Computed values

| formula | space group | case | theory | remark | result |
|---|---|---|---|---|---|
| alpha-Al2O3 | - | substitutional Cd on the Al site, charge 0, spin 1/2, about C1 symmetry, nucleus: O with 3 Al at 1.81 to 1.92 Å and 1 Cd at 2.05 Å, 2.81 Å from the atom with the most spin | HSE06 hybrid DFT | - | isotropic ¹⁷O HFCC -6.44 MHz; ¹⁷O anisotropic HFCC A_aniso (A∥ = A_iso + 2A_aniso) -11.0 MHz; ¹⁷O quadrupole coupling constant 2.26 MHz; quadrupole asymmetry parameter 0.40; Voronoi spin population of the atom 0.060 electrons; Ns↑ − Ns↓ in the atom's PAW sphere 0.001 electrons |
| monoclinic HfO2 | - | C–Ti complex (C_O–Ti_Hf), charge -1, spin 1/2, on the O site with 4 Hf at a mean 2.20 Å, about C1 symmetry, nucleus: O with 3 Hf at 2.09 to 2.22 Å and 1 Ti at 2.36 Å, 2.64 Å from the atom with the most spin | HSE06 hybrid DFT | this charge is never the stable one | isotropic ¹⁷O HFCC -14.9 MHz; ¹⁷O anisotropic HFCC A_aniso (A∥ = A_iso + 2A_aniso) -3.93 MHz; ¹⁷O quadrupole coupling constant -1.08 MHz; quadrupole asymmetry parameter 0.47; Voronoi spin population of the atom 0.025 electrons; Ns↑ − Ns↓ in the atom's PAW sphere 0.002 electrons |
| monoclinic ZrO2 | P21/c | Nb on Zr's site next to Sc on Zr's site, charge -1, spin 1/2, about C1 symmetry, nucleus: O with 3 Zr at 2.16 to 2.27 Å and 1 Nb at 2.17 Å, 2.17 Å from the atom with the most spin | HSE06 hybrid DFT | - | isotropic ¹⁷O HFCC 1.60 MHz; ¹⁷O anisotropic HFCC A_aniso (A∥ = A_iso + 2A_aniso) -3.78 MHz; ¹⁷O quadrupole coupling constant -1.13 MHz; quadrupole asymmetry parameter 0.14; Voronoi spin population of the atom 0.034 electrons; integrated p spin density inside the atomic PAW sphere 0.008 electrons |